Calculated properties

Q: What does r2SCAN meta-GGA give for BaIrO3 in P6_3mc?
A: The B/G is 4.82, the longitudinal speed of sound is 3.20 km s⁻¹, the S-wave velocity V_S is 1.29 km s⁻¹, the average acoustic velocity is 1.46 km s⁻¹, the Debye temperature T_D is 178 K and the glass limit of κ_lat is 0.54 W/m-K.
Experiment gives BaIrO3 (3C) a Debye temperature of 335 K (calorimetric, low-temperature specific heat).

Q: What does r2SCAN meta-GGA give for Ba5FSi3 in I4/mcm (remark: metallic, and in good metals electrons carry most of the heat)?
A: The B/G is 1.73, the longitudinal speed of sound is 3.50 km s⁻¹, the S-wave velocity V_S is 2.00 km s⁻¹, the average acoustic velocity is 2.22 km s⁻¹, the Debye temperature T_D is 206 K and the glass limit of κ_lat is 0.41 W/m-K.

Task: estimate the r2SCAN meta-GGA result for Fe8HfZr3 in R3m (remark: metallic, and in good metals electrons carry most of the heat).
Answer: B/G 1.58, longitudinal speed of sound 5.53 km s⁻¹, S-wave velocity V_S 3.24 km s⁻¹, average acoustic velocity 3.59 km s⁻¹, Debye temperature T_D 436 K and glass limit of κ_lat 1.1 W/m-K

Q: What does r²SCAN+rVV10 give for GeLaSeY in R3m (remark: metallic, and in good metals electrons carry most of the heat)?
A: The B/G is 1.66, the longitudinal speed of sound is 4.57 km s⁻¹, the S-wave velocity V_S is 2.64 km s⁻¹, the average acoustic velocity is 2.93 km s⁻¹, the Debye temperature T_D is 290 K and the glass limit of κ_lat is 0.61 W/m-K.

Task: estimate the r2SCAN meta-GGA result for Pd2SnSr5 in I4/mcm (remark: metallic, and in good metals electrons carry most of the heat).
Answer: B/G 2.13, longitudinal speed of sound 3.27 km s⁻¹, S-wave velocity V_S 1.76 km s⁻¹, average acoustic velocity 1.96 km s⁻¹, Debye temperature T_D 181 K and glass limit of κ_lat 0.36 W/m-K

Q: What does r2SCAN meta-GGA give for La8Sn5Sb in I-4 (remark: metallic, and in good metals electrons carry most of the heat)?
A: The B/G is 1.85, the longitudinal speed of sound is 3.67 km s⁻¹, the S-wave velocity V_S is 2.06 km s⁻¹, the average acoustic velocity is 2.29 km s⁻¹, the Debye temperature T_D is 211 K and the glass limit of κ_lat is 0.41 W/m-K.

Q: What does r²SCAN+rVV10 give for C22H20CuN4O6 in P-1?
A: The B/G is 2.22, the longitudinal speed of sound is 3.97 km s⁻¹, the S-wave velocity V_S is 2.10 km s⁻¹, the average acoustic velocity is 2.35 km s⁻¹, the Debye temperature T_D is 333 K and the glass limit of κ_lat is 1.0 W/m-K.

Q: What does r2SCAN meta-GGA give for Ti2CrGa in P4/mmm (remark: metallic, and in good metals electrons carry most of the heat)?
A: The B/G is 1.78, the longitudinal speed of sound is 6.32 km s⁻¹, the S-wave velocity V_S is 3.58 km s⁻¹, the average acoustic velocity is 3.98 km s⁻¹, the Debye temperature T_D is 482 K and the glass limit of κ_lat is 1.2 W/m-K.

Q: What does r2SCAN meta-GGA give for Rh2Sc2Zn in C2/c (remark: metallic, and in good metals electrons carry most of the heat)?
A: The B/G is 3.74, the longitudinal speed of sound is 4.72 km s⁻¹, the S-wave velocity V_S is 2.09 km s⁻¹, the average acoustic velocity is 2.36 km s⁻¹, the Debye temperature T_D is 272 K and the glass limit of κ_lat is 0.74 W/m-K.

Task: estimate the r2SCAN meta-GGA result for CuPb3Zr5 in P6_3/mcm (remark: metallic, and in good metals electrons carry most of the heat).
Answer: B/G 1.66, longitudinal speed of sound 4.53 km s⁻¹, S-wave velocity V_S 2.62 km s⁻¹, average acoustic velocity 2.90 km s⁻¹, Debye temperature T_D 309 K and glass limit of κ_lat 0.69 W/m-K

Q: What does r²SCAN+rVV10 give for C3H13CaO11P in P21?
A: The B/G is 2.28, the longitudinal speed of sound is 5.25 km s⁻¹, the S-wave velocity V_S is 2.76 km s⁻¹, the average acoustic velocity is 3.08 km s⁻¹, the Debye temperature T_D is 442 K and the glass limit of κ_lat is 1.4 W/m-K.

Q: What does r2SCAN meta-GGA give for NiZn2 in Cmcm (remark: metallic, and in good metals electrons carry most of the heat)?
A: The B/G is 2.66, the longitudinal speed of sound is 5.02 km s⁻¹, the S-wave velocity V_S is 2.51 km s⁻¹, the average acoustic velocity is 2.82 km s⁻¹, the Debye temperature T_D is 364 K and the glass limit of κ_lat is 1.1 W/m-K.